formula & space group & system & functional & remark & result \\
\hline
TlSr$_2$IrO$_6$ & P-1 & - & DFT-r2SCAN & - & magnetic moment per atom 0.00 Bohr magnetons per atom \\
La$_3$NiSn$_2$ & Pnma & - & DFT-r2SCAN & - & volume per atom 29.9 Å^3/atom \\
KV$_3$Se$_3$ & P2$_1$/m & - & DFT-r2SCAN & the magnetic order is undecided & largest local moment 1.68 μB; magnetic polarization J 0.00 T; magnitude of the spin polarisation of the Fermi-level density of states 0.00 % \\
PtIn2 & Fm-3m & - & the relaxation of a second structure type (r²SCAN) & - & DFT energy gap shift ΔE$_g$ on conversion to the rutile-type polymorph 0.00 eV; relative change in volume on going to the rutile phase 17.8 % \\
(0001)-oriented BaCaNI surface & R-3m & - & r²SCAN+rVV10 & - & γ$_{surf}$ 0.54 J/m^2 \\
Co$_3$Al$_2$Sn$_2$ & Immm & - & DFT-r2SCAN & - & shear modulus 79 GPa; Young's modulus 201 GPa \\
(001)-oriented Ti$_3$C surface & Immm & - & DFT-r2SCAN & - & electron work function 3.35 eV \\
SrRhCd & Pnma & - & DFT-r2SCAN & - & ρ$_{calc}$ 7.14 g/cm³; E$_{hull}$ (compound itself excluded from the hull) 38 meV per atom; E$_{coh}$ 3.08 eV per atom; DOS at E$_F$ 0.46 per eV per atom \\
Hf$_2$MoO$_6$ & P-1 & - & r²SCAN+U & - & shear modulus 115 GPa; Young's modulus 297 GPa \\
Mn$_3$Fe & Immm & - & DFT-r2SCAN & the magnetic order is undecided & magnetic moment per atom 0.00 Bohr magnetons per atom \\
BaZnO2 & P3121 & (10-10) surface & DFT-r2SCAN & - & γ$_{surf}$ 0.98 J/m^2 \\
sodium orthothiostannate & P-42$_1$c & - & DFT-r2SCAN & - & formation energy -1.15 eV per atom \\